Simulation summary

[r2SCAN] ordered In0.5Al0.5F3 (Fm-3m, No. 225): shear modulus = 50 GPa, Young's modulus (Y) = 132 GPa
[r2SCAN+rVV10] Al2In2Pd7Pt (Pm, No. 6): shear modulus = 49 GPa, Young's modulus (Y) = 135 GPa
[r2SCAN] Co2PSi (C2/m, No. 12): shear modulus = 127 GPa, Young's modulus (Y) = 316 GPa
[r2SCAN] Fe7GeS32Sc15Tl (Cm, No. 8): shear modulus = 28 GPa, Young's modulus (Y) = 75 GPa
[r2SCAN+rVV10] GaS2 (P-1, No. 2): shear modulus = 16 GPa, Young's modulus (Y) = 39 GPa
[r2SCAN] L12 Co3Ti (Pm-3m, No. 221): shear modulus = 65 GPa, Young's modulus (Y) = 177 GPa
[r2SCAN+rVV10] IMnPd15Se31 (P1, No. 1): shear modulus = 20 GPa, Young's modulus (Y) = 52 GPa
[r2SCAN] TeV3 (Pm-3n, No. 223): shear modulus = 107 GPa, Young's modulus (Y) = 270 GPa
[r2SCAN] C2Mg2N5Ti5 (Immm, No. 71): shear modulus = 197 GPa, Young's modulus (Y) = 466 GPa
[r2SCAN+rVV10] TiNF (P4/mmm): shear modulus = 138 GPa, Young's modulus (Y) = 344 GPa
[r2SCAN+rVV10] NbTe8Zr (P4/mcc, No. 124): shear modulus = 26 GPa, Young's modulus (Y) = 63 GPa
[r2SCAN] N5Ti4V (C2/m, No. 12): shear modulus = 196 GPa, Young's modulus (Y) = 478 GPa
[r2SCAN+rVV10] S5SbSe (P1, No. 1): shear modulus = 5 GPa, Young's modulus (Y) = 12 GPa
[r2SCAN] MgSO4 (R-3c): shear modulus = 45 GPa, Young's modulus (Y) = 117 GPa
[r2SCAN+U] magnesium hafnate (R3c, No. 161): shear modulus = 98 GPa, Young's modulus (Y) = 247 GPa
[r2SCAN] stillwellite-type lanthanum borogermanate (P31, No. 144): shear modulus = 65 GPa, Young's modulus (Y) = 169 GPa